Calculated properties

HISS gives vanadium (V, which isn't a vacancy) on Si's site in 3C-SiC (F-43m) (net spin 1 μB at charge 0 and 2 μB at charge -1) (remark: such barriers missed their lab check, and real ones can be far lower) a classical activation energy for electron capture at charge 0, from the CC diagram of 0.03 eV, a Marcus electron-capture barrier, q = 0 of 0.03 eV and an activation barrier for capture of a hole at charge -1, Marcus model of 1.70 eV.
r²SCAN predicts that a S atom occupying an O lattice site complexed with an interstitial H atom (S_O–H_i) in monoclinic gallia (on the O site with 3 Ga neighbours at a mean 1.91 Å, net spin 0 μB at charge +3 and 1 μB at charge +2) (remark: one charge is never the lowest (negative U); the pair isn't bound at some charges; one vibration describes it poorly; from an extrapolated curve; such barriers missed their lab check, and real ones can be far lower) has a classical activation energy for electron capture at charge +3, from the CC diagram of 0.01 eV and a Marcus electron-capture barrier, q = +3 of 0.00 eV.